First-principles data

Task: estimate the HSE06 hybrid DFT result for RuTeS (No. 14).
Answer: computed minimum direct energy gap 1.94 eV

Task: estimate the r2SCAN+rVV10 result for Al4PS2Br5 (No. 36).
Answer: bulk modulus K 15 GPa

Task: estimate the r2SCAN meta-GGA result for the La-Ir compound La4Ir11 (No. 164).
Answer: rigidity modulus 56 GPa and Young's modulus E 154 GPa

Q: What does r2SCAN+rVV10, with faces that a learned potential relaxed and DFT didn't give for ZnSiO3 (No. 127)?
A: The formation energy of a 5 nm nanoparticle from MLIP-relaxed slabs (no DFT relaxation) is -2.283 eV/atom.

Task: estimate the r2SCAN meta-GGA result for YbCN2(10-10) surface (No. 166).
Answer: electron work function 3.78 eV

Task: estimate the r2SCAN+rVV10 result for PbTiGeO6 (No. 14).
Answer: ΔE_f -2.08 eV/atom

Q: What does r2SCAN+rVV10 give for CdSn3Se7 (R-3)?
A: The ΔE_f is -0.46 eV/atom.

Q: What does r2SCAN meta-GGA give for ε1-Cu3Ge (No. 59)?
A: The magnetic moment per atom is 0.00 μB/atom.